Computed values

Task: estimate the r2SCANh result for ZnIn7Ga24N32 in P-43m.
Answer: density 6.39 g/cm3 and signed distance to the hull of all other phases (positive above) 78 meV per atom

Q: What does r2SCAN+rVV10 give for the alpha-lithium oxide(111) surface?
A: The surface energy σ is 0.76 J/m2.

Task: estimate the r²SCAN result for the Y3GaN2(10-11) surface in P6_3/mmc, #194.
Answer: surface energy σ 1.26 J/m2

Q: What does r2SCANh give for Pb16ThTi7O32 in Cm, #8?
A: The cell volume per atom is 18.1 Å³ per atom.

Task: estimate the r²SCAN result for the CaLaIn(11-20) surface in P6_3/mmc, #194.
Answer: work function Φ 3.24 eV

Q: What does r²SCAN give for the TiV3C2As2(01-11) surface in P3m1, #156?
A: The surface energy σ is 1.87 J/m2.

Task: estimate the r²SCAN result for the (31-1) face of GaNb(PO4)2(SO4) in Cc, #9.
Answer: surface energy σ 1.02 J/m2

Q: What does r2SCAN+rVV10 give for Cs2GaF5 in Pnma, #62?
A: The density is 5.04 g/cm3, the signed distance to the hull of all other phases (positive above) is -5 meV per atom and the E_coh per atom is 4.24 eV per atom.

Q: What does r²SCAN give for Ti8ON4 in R-3m, #166?
A: The bulk modulus B is 206 GPa.

Q: What does r²SCAN give for Ce2Pd2Pb in P4/mbm?
A: The density is 9.54 g/cm3, the signed distance to the hull of all other phases (positive above) is -57 meV per atom, the E_coh per atom is 4.63 eV per atom and the density of states at the Fermi energy is 0.77 per eV per atom.

Task: estimate the r²SCAN result for In24TaAs7O56 in C2, #5.
Answer: cell volume per atom 11.5 Å³ per atom

Task: estimate the r2SCAN+rVV10 result for Cu2GaS3 in Cc, #9.
Answer: bulk modulus B 90 GPa